First-principles data

Q: What does HSE06-D3(BJ)//r²SCAN+rVV10 give for the etch step CCl4(g) → CCl3 (near the surface, with no covalent bond to it) + Cl (on 1 In) (CCl4 breaking its C-Cl bond) on bare InP(110) (1.47 nm² cell) (remark: not checked against measurements)?
A: The activation energy from the adsorbed state is 0.84 eV, the apparent activation barrier relative to the separated reactants is 0.26 eV, the reverse activation barrier, Ea,rev is 0.16 eV and the effective barrier, defined as the largest rise from any state to a later state is 0.84 eV.

Task: estimate the r²SCAN+rVV10 result for the etch step (*C)3CF + HF(g) → (*C)2CF2 + *CH (HF breaking the C-C back bond) on F-terminated diamond(111), one F per top-layer C atom (0.88 nm² cell) (remark: this method missed its lab check on barriers).
Answer: activation energy from the adsorbed state 9.86 eV, transition state energy ETS referenced to the free reactants 9.74 eV, reverse activation barrier 1.82 eV and overall Ea (max. rise from any state to a later state) 9.86 eV

Q: What does r²SCAN+rVV10 give for the etch step *SbH + HCl(g) → Cl (on 1 Ga) + *SbH-H (HCl splitting its H-Cl bond; once the site has reacted with 1 HCl) on adsorbate-free GaSb(110) (1.58 nm² cell) (remark: not checked against measurements)?
A: The activation energy from the adsorbed state is 0.76 eV, the transition state energy ETS referenced to the free reactants is 0.12 eV and the reverse activation barrier is 0.61 eV.

Task: estimate the rev-vdW-DF2//r²SCAN+rVV10 result for the reaction Zn(CH3)2(g) → ZnCH3* + CH3* (dissociative adsorption; ZnCH3 goes to the As atom and CH3 to the Ga atom) at two top atoms that face each other across a trough (bare Ga and bare As) on clean GaAs(110) (1.35 nm² cell) (remark: r2SCAN+rVV10 missed its lab check on barriers).
Answer: activation energy from the adsorbed state 0.09 eV, relative energy of the transition state (zero = separated reactants) -0.38 eV, barrier for the reverse reaction 0.25 eV and energetic span of the reaction path (largest rise from any state to a later one) 0.09 eV